First-principles data

Si(100)-(2×1), with one F on each dimer atom, recoil ejection of SiF from the surface, kick along the outward normal to the group SiF as a whole, which has 3 Si-Si bonds to the surface and whose Si lies 1.51 Å below the highest atom, 1.18 nm² cell at 0 K, one trajectory after a recoil of 8.553 eV | r2SCAN molecular dynamics | force pulling the SiF back (at 8.97 fs): 3.48 eV/Å | force pulling the SiF back (at 18.77 fs): 4.63 eV/Å | force pulling the SiF back (at 30.52 fs): 2.24 eV/Å | force pulling the SiF back (at 45.05 fs): 1.12 eV/Å | force pulling the SiF back (at 60.59 fs): 1.08 eV/Å | force pulling the SiF back (at 80 fs): 0.93 eV/Å